First-principles data

## hexagonal Mo2VWS8 in P-6m2
DFT-LDA results
magnetic moment: 0.00 μB per atom

## Co<sub>3</sub>Ni<sub>4</sub>Ag in P2/m, on the lattice of Co3Ni4Cu
DFT (PBE) results
magnetic moment: 0.95 μB per atom

## NdOBr in Cmme
DFT (r2SCAN) results
magnetic moment: 0.00 μB per atom

## SbFeO2F2 in C2/c, at 2 GPa
HSE03 results
magnetic moment: 0.00 μB per atom

## EuCdZnP<sub>2</sub> in P3m1, -3% biaxial strain in the (11-20) plane
DFT (PBEsol) results
magnetic moment: 1.39 μB per atom

## Na<sub>2</sub>VSiO<sub>5</sub> in P4/nmm
DFT (r2SCAN) results
magnetic moment: 0.11 μB per atom

## WCrS<sub>6</sub> in P4/mmm
DFT (PBE) results
remark: doubtful
magnetic moment: 0.17 μB per atom

## Be7Nb3Ni4 in Cmcm
DFT (PBE) results
magnetic moment: 0.00 μB per atom